Compound & Case & Method & Remark & Result \\
\hline
amorphous indium gallium zinc oxide with an atomic ratio of In:Ga:Zn = 5:1:6 & Zn atom (neighbours O at 1.91, 1.93, 1.95 and 2.05 Å; nearest metal Ga at 3.00 Å; 3.68 Å from the defect) at interstitial H (charge +1; as a hydroxyl; nearest metals Zn at 2.4 Å, Ga at 2.5 Å, In at 2.7 Å, In at 2.7 Å and In at 3.0 Å) & LAK ΔSCF on r²SCAN geometries & not checked against measurements; a learned potential made the glass; includes a lasting rearrangement of the glass; without the cell's charged background, about 0.2 eV higher per unit of positive charge & core-level Zn 2p binding-energy shift (relative to its element's mean in the defect-free film) -0.33 eV \\
wurtzite-type Al0.75Sc0.25N containing Hf at 6.25% of cation sites and charge-balancing cation vacancies at 2.08% of cation sites & (0001) thin film, in-plane biaxial strain 0%, one Al32Sc12Hf3N48 quasirandom supercell, homogeneous ferroelectric switching along the path through the planar h-BN-like configuration & r²SCAN+rVV10 & - & mean travel of the anions relative to the cations 0.959 Å; effective charge of an anion over its travel -3.03 e \\
interstitial H in amorphous In-Hf oxide (In:Hf = 5:1) & 155-atom sample no. 2, Fermi level at the conduction band minimum, against ½H2 & DD-PBE0 & a learned potential made the glass; not checked against measurements & formation energy at the most stable site (charge +1) -0.64 eV; formation energy at the most stable site (charge -1, counting only the hydride at -1) 0.70 eV; formation energy at the most stable site (charge -1, as a hydroxyl beside two trapped electrons) 0.30 eV \\
bare GaAs(110) following bromine adsorption, 8.9 × 10¹⁴ cm⁻² Br added & removal of one surface atom as AsBr3(g), 1.35 nm^2 surface supercell & rev-vdW-DF2//r²SCAN+rVV10 & not checked against measurements; a rebuilt layer, which a real surface needn't reach; an upper bound & removal energy (at the easiest site found, with any ligands taken from the surface) 3.09 eV \\